Calculated properties

HSE06+D3 run on LuBi3O4Se2 [Cm] finished: net magnetization = 0.00 μ_B/atom
DFT (r2SCAN) run on cubic RbMnF₃ finished: computed smallest valence-to-conduction band separation at the same k-point = 3.83 eV
DFT (PBE) run on monoclinic SiB₂O₅ [C2] finished: volume per atom = 23.5 A^3/atom
r²SCAN+rVV10 run on hexagonal TbHTe [P6̄m2] finished: B0 = 78 GPa